With r2SCAN, we obtain for CoAu₂Sn₄ in C2/m, monoclinic a logarithmic volume derivative of the magnetic moment of 5.05 and a K of 80.4 GPa.
With r2SCAN, we obtain for K3Mg2ZnF9 in P-3m1 an EFG V_zz (Mg) of 0.023 ×10²¹ V/m², a η_Q(Mg) of 0.00, a magnitude of C_Q(Mg) of 0.112 MHz, a highest ν_NQR(Mg) of 0.033 MHz, an EFG V_zz (Zn) of -0.132 ×10²¹ V/m² and a η_Q(Zn) of 0.00.
Calculations on V₂CrCo in P4/mmm, tetragonal with r2SCAN yield a real dielectric function ε_1(633 nm) of 15 and an imaginary permittivity ε″ at 633 nm of 27.
With r2SCAN+rVV10, we obtain for CsAuI2Br2 in P21/c a 5p orbital population per Cs atom (occupied states) of 6.0, a DOS-weighted average of E − E_VBM over occupied Cs 5p states of -6.99 eV, a 5d orbital population per Au atom (occupied states) of 9.3, a DOS-weighted average of E − E_VBM over occupied Au 5d states of -4.02 eV, a 5p orbital population per I atom (occupied states) of 5.3 and a DOS-weighted average of E − E_VBM over occupied I 5p states of -1.29 eV.
With r2SCAN, we obtain for Hf₂AgIn in P4/mmm, tetragonal a N_5d(E_F) of Hf in states/(eV·Hf atom) of 1.11, a N_4d(E_F) of Ag in states/(eV·Ag atom) of 0.082, a N_5s(E_F) of In in states/(eV·In atom) of 0.019 and a N_5p(E_F) of In in states/(eV·In atom) of 0.17.
With r2SCAN, we obtain for MgHf4Ir5 in P4/mmm an unscreened intraband plasma energy of 5.39 eV, an unscreened plasma energy (minimum over polarisation directions) of 1.38 eV, a lowest plasmon frequency of 16.12 eV, a −Re(ε)/Im(ε) at a wavelength of 633 nm of 0.11, a solar-weighted absorptance of an optically thick sample of 41 % and a light transmittance τ_v of a 10 nm layer of 35 %.
Calculations on Ag₂GaS₃ in Cc, monoclinic with r2SCAN yield a ρ × λ (worst axis) of 43.6 ×10⁻¹⁶ Ω m².
With r2SCAN, we obtain for Ti₃V₂Ge₃ in P6₃/mcm, hexagonal a distance between nearest vanadium atoms of 2.53 Å and a nearest-neighbour Ti–Ge distance of 2.56 Å.